Ru [P63/mmc, hexagonal], ordered alloy with manganese at a site fraction x = 1/16 on the ruthenium sublattice, cell formula Ru15Mn, SG P-6m2, charge 0, tensile axis [0001], other σij = 0
functional: RPBE
true tensile stress at 11% strain: 32.9 GPa
true tensile stress at 12.5% strain: 32.3 GPa
true tensile stress at 15% strain: 31.8 GPa

Mo [Im-3m, cubic], ordered alloy with platinum at a site fraction x = 1/16 on the molybdenum sublattice, Mo15Pt (Pm-3m), neutral cell, [100] uniaxial tension with lateral and shear stresses relaxed
functional: DFT-r2SCAN
true tensile stress at 1% strain: 3.22 GPa
true tensile stress at 2.5% strain: 7.65 GPa
true tensile stress at 5% strain: 14.1 GPa
true tensile stress at 7.5% strain: 18.9 GPa
true tensile stress at 10% strain: 22.2 GPa
true tensile stress at 11.2% strain: 22.7 GPa